Within DFT-r2SCAN, Sc on Ti's site at the top of the slip by 1/3[-12-10] on (10-10) in titanium (Ti) (space group P6₃/mmc, no. 194) (remark: not checked against measurements; this method probably overstates the magnetism) is found to have a segregation energy at the site closest to the fault plane (negative = bound) of -0.229 eV.
Interstitial Li at the I2 stacking fault on (0001) in cadmium(II) selenide (CdSe) (space group P6₃mc, no. 186) (charge +1) was studied in r2SCAN (VASP) (remark: not checked against measurements; uncertain by about 0.01 eV from the potential step across the fault), where its minimum segregation energy over sites in the planar fault, for the side of the polar fault on which the defect has the lower energy, negative if bound to the fault equals -0.163 eV.
a single Ir-for-Ni substitution 1.4 Å under the terminating Al plane of NiAl(100) was studied in BEEF-vdW on rescaled rev-vdW-DF2 geometries (remark: the same calculation in rev-vdW-DF2 missed its lab check on pure metals), where its seg. energy (ref. like site at depth 4.3 Å, negative favors this site) equals -0.14 eV.
O on C's site at the triple Shockley stacking fault (5,3) on (0001) in SiC (space group P63mc) (4H polytype, Zhdanov numbers counted towards the Si face, charge 0) was studied in r2SCAN (VASP) (remark: not checked against measurements; a lower structure may be missing), where its segregation energy E_seg from a cubic site in the bulk to the site nearest the stacking-fault plane (negative values indicate attraction) equals -0.118 eV and its energy of segregation from the cubic site of the bulk crystal to the preferred site close to the fault (negative when bound) equals -0.403 eV.
Within rev-vdW-DF2, a single Pd-for-Si substitution 0.4 Å under the terminating Sc plane of ScSi(010) (axes c < a < b) (remark: this method missed its lab check on pure metals; reference state: run without spin, though it may be magnetic) is found to have a seg. energy (ref. like site at depth 5.4 Å, negative favors this site) of -0.22 eV.